- wurtzite GaN [P63mc], interstitial Zn, in the growth that favours it most, with chemical potentials relative to the elements of 0 eV for Zn: r²SCAN with HSE06 band edges (remark: a lower state may be missing; not checked against measurements) E_f(q = +2, EF = E_VBM) 1.00 eV, E_f(q = 0, EF = E_VBM) 7.16 eV, energy of defect formation with the Fermi level at the gap centre 4.21 eV
- amorphous In-Ga-Zn oxide (In:Ga:Zn = 4:2:3), Zn atom (bonded to 5 O; 2.81 Å from the defect) at interstitial H (charge +1; as a hydroxyl; nearest metals Zn at 2.5 Å, Zn at 2.7 Å, Zn at 2.8 Å, In at 2.9 Å and Ga at 3.6 Å): DFT (r2SCAN) (remark: such values missed their lab check; a learned potential made the glass) ⁶⁷Zn NMR quadrupolar coupling parameter C_Q -22.7 MHz, electric-field-gradient (EFG) asymmetry η 0.53
- bare C54-TiSi2(001), surface Ti atom (bonded to 8 Si, and to C of the adsorbate; level with the adsorbate-free surface's top heavy atom) beside intact adsorbed W(CO)6, coverage 0.64 per nm²: r²SCAN ΔSCF on r²SCAN+rVV10 geometries (remark: its lab check passed, but had no case like this; the thin slab distorts; the surface is metastable, as it has a lower form; its calibration, in a metal, may not carry over; at best metastable, as a reacted form is lower) Fermi-referenced Ti 2p3/2 XPS binding energy calibrated to a single measured peak 453.88 eV
- 4H-SiC [P63mc], Mg on Si's site, on the 2a site with 4 C neighbours at a mean 1.88 Å, with the pure elements as reservoirs: rev-vdW-DF2 with HSE06 band edges (remark: a lower state may be missing; not checked against measurements) energy of defect formation with the Fermi level at the gap centre 3.58 eV, favoured charge state with the Fermi energy at the middle of the band gap -2 e